Compound; Space group; System; Method; Remark; Result
Ag5SnP2Se8; P1; close pair; hybrid DFT (HSE06); -; "calculated largest energy gap near the Fermi level 1.239 eV; calculated occupied-unoccupied gap 1.239 eV"
ordered MgSe0.5Te0.5(11-20) surface; P3m1, #156; t_film = 11.0 Å; hybrid DFT (HSE06); -; electron affinity 3.08 eV
Sc3InAl2N6; P-3m1; neutral Al vacancy, 48-atom cell; vdW-DF-cx; doubtful: the moment doesn't fit the electron count, so bands are partly filled on this k-mesh; "calculated largest energy gap near the Fermi level 1.201 eV; calculated occupied-unoccupied gap 0.000 eV"
RhPCl2; P3m1; -; r2SCAN+D3(BJ); -; E_f -0.97 eV per atom
ZrSnS4; P1; -; HSE06+D3(BJ); -; "calculated largest energy gap near the Fermi level 0.833 eV; calculated occupied-unoccupied gap 0.833 eV"
ordered Hf0.25Zr0.75; Pmm2, #25; neutral Zr self-interstitial (Zr_i), 32-atom supercell, Zr-rich conditions; DFT (r2SCAN); -; E_f 3.09 eV
PbClBr(110) surface; Pnma, #62; t_film = 3.9 Å; rev-vdW-DF2; -; valence band maximum below the vacuum level 7.06 eV
SnZrTeS3; -; 2D form; DFT (r2SCAN); -; "average nearest-neighbour interatomic distance 2.590 Å; separation of the outermost nuclei along the surface normal 3.383 Å; unit-cell edge length a 3.694 Å; b 6.676 Å; mean separation ⟨d⟩ between tellurium and its 3 closest neighbors 2.960 Å; mean separation ⟨d⟩ between sulfur and its 3 closest neighbors 2.590 Å"
ordered ZnSe0.5Te0.5; I-42d, #122; -; DFT-PBEsol; -; effective mass of electrons 0.09 m_0
In2YKCl6; R3, #146; neutral vacant In site (Va_In) (site 2 of 2), pure-element reservoirs, 30-atom supercell; DFT-PBEsol; -; E_f 0.97 eV
Fe5Ge; P-3m1; (11-20) surface, 8.0 Å film; SOGGA; doubtful: it includes the strain energy of another functional's geometry; surface formation energy 2.60 J m⁻²
Sc4SbS4; C2/m; -; DFT (LDA); doubtful: it includes the strain energy of another functional's geometry; E_f -1.88 eV per atom